CuSnSb (P3m1, trigonal) was studied in HSEsol, where its frequency of the lowest Γ-point optical mode (negative values denote imaginary frequencies) equals 90.97 cm^-1. Within r2SCAN, GaAlAsSb (P3m1, trigonal) (remark: doubtful: the pseudopotential, basis or grid may have caused an error) is found to have a frequency of the lowest Γ-point optical mode (negative values denote imaginary frequencies) of 53.25 cm^-1. Within HSE06, GaAl6P3As4 (C2/m, monoclinic) is found to have a calculated bandgap energy of 0.00 eV. ordered NaBr0.25Cl0.75 (Pm-3m, cubic) was studied in SCAN (remark: doubtful: it includes the strain energy of another functional's geometry), where its ΔE_mix vs. Fm-3m NaBr and Fm-3m NaCl equals 10.51 meV atom⁻¹.